rhombohedral HgSn₄Se₈ (R3̄m); r²SCAN+rVV10; principal EFG component V_zz at the Hg site -4.37 ×10²¹ V/m²; Hg quadrupolar asymmetry parameter η_Q 0.00; Hg NQCC (absolute value) 40.9 MHz; highest nuclear quadrupole resonance frequency of mercury 20.4 MHz
Ti4In3 (P6/mmm); r²SCAN+SOC; magnetocrystalline anisotropy energy per unit volume 0.022 MJ/m³; magnetic anisotropy energy (MAE) 0.0094 meV per magnetic atom
FeRuTe4 (P2/m), holes; HSE06+SOC; thermoelectric power (TEP) at 900 K with doping of 1e+18 per cubic centimetre 485 μV/K; thermoelectric power (TEP) at 900 K with doping of 1e+19 per cubic centimetre 371 μV/K; thermoelectric power (TEP) at 900 K with doping of 1e+20 per cubic centimetre 188 μV/K; thermoelectric power (TEP) at 900 K with doping of 1e+21 per cubic centimetre 66 μV/K
Sc6CoRh5 (Cmmm); r²SCAN; mean spins by Hirshfeld partitioning (Co) 1.22 μB
rhombohedral LaAlO₃, Mg_Al-Sr_La complex; HSE06 (remark: a level of Mg_Al–Sr_La may be missing); (0/2−) transition level above the valence band 0.56 eV; (0/2−) transition level below the conduction band 4.91 eV
trigonal Ba₅Pt₂O₉ (P321), Ba_Pt center, site 2d at 1/3 2/3 0.9, in the growth that favours it most; r²SCAN with HSE06 band edges; formation energy with the Fermi level at midgap 2.25 eV
KNdTe2 (R-3m); HSE06; thermoelectric power of the undoped crystal at 900 K with density-of-states scattering -64 μV/K
ScIr3B3 (P63/m); r²SCAN; Ir NQCC (absolute value) 317 MHz; highest nuclear quadrupole resonance frequency of iridium 160 MHz